DFT results

r2SCAN+rVV10 run on KMnPSe₅ (space group C2/m) finished: mean Bader charge on potassium atoms = 0.83 e, mean Bader charge on manganese atoms = 1.15 e, mean Bader charge on phosphorus atoms = 0.49 e, mean Bader charge on selenium atoms = -0.49 e
r²SCAN run on Ag₂Sc₃Sn (space group Cmmm) finished: D(E_F) with spin-orbit interaction = 0.80 per eV per atom